Calculations on tetragonal Cu2LaSn2 (space group P4/nmm) with r2SCAN yield an enthalpy of formation of -0.50 eV per atom.

With PBE, we obtain for CaCo2Os2B4 (space group P-4) an enthalpy of formation of -0.35 eV per atom.

With PBE, we obtain for orthorhombic Ag3LiO2 (space group Ibam) an enthalpy of formation of -0.58 eV per atom.

Calculations on cubic RhV7 (space group Im-3m) with r2SCAN yield an enthalpy of formation of -0.19 eV per atom.

Calculations on Nb5Pd4P4 (space group I4/m) with r2SCAN yield an enthalpy of formation of -0.82 eV per atom.

With r2SCAN+U, we obtain for Sr2MnTcO5 (space group Ima2) an enthalpy of formation of -2.50 eV per atom.

With r2SCAN, we obtain for rhombohedral C2OS2U5 (space group R3m) an enthalpy of formation of -1.32 eV per atom.

Calculations on monoclinic N2S3Y4 (space group C2/m) with PBE yield an enthalpy of formation of -1.97 eV per atom.

Calculations on cubic AlGeW6 (space group Pm-3) with PBE yield an enthalpy of formation of 0.03 eV per atom.

Experimentally, O2Si (α-tridymite) has a formation enthalpy of -909.06 kJ/mol (298 K). Calculations on tetragonal O2Si (space group I-4m2) with r2SCAN yield an enthalpy of formation of -2.98 eV per atom.

With PBE, we obtain for monoclinic Ca2N3Nb (space group C2/m) an enthalpy of formation of -1.13 eV per atom.

With r2SCAN+rVV10, we obtain for cubic CaSb (space group Fm-3m) (spin polarisation off) an enthalpy of formation of -0.78 eV per atom.

Calculations on SrGeB2Se6 (space group P1) with HSEsol yield an enthalpy of formation of -0.66 eV per atom.

Calculations on tetragonal NSbU (space group I4/mmm) with r2SCAN+rVV10 yield an enthalpy of formation of -1.17 eV per atom.

With r2SCAN, we obtain for orthorhombic Al5CaNi2 (space group Immm) an enthalpy of formation of -0.51 eV per atom.

With r2SCAN+D4, we obtain for orthorhombic GeH4 (space group Imm2) an enthalpy of formation of 0.22 eV per atom.